Crystal & Space group & Case & Functional & Result \\
\hline
Ga$_2$PbPt$_2$ & P6$_3$/mmc, no. 194 & same cell size and shape as Pt$_2$PbSi$_2$ & DFT-r2SCAN & density of states within about 0.2 eV of the Fermi level 0.320 states/eV per atom \\
Cd$_4$MgS$_3$Te$_2$ & R3m, no. 160 & +3% strain along [0001], no Poisson relaxation & DFT-PBEsol & calculated band gap 0.00 eV \\